Calculated properties

We ran optB88-vdW on MgAg2SiTe2S2 (C2) and found that its mixing energy relative to MgAg₂SiTe₄ and MgAg₂SiS₄ in the I4̄2m structure is 9.221 meV per atom.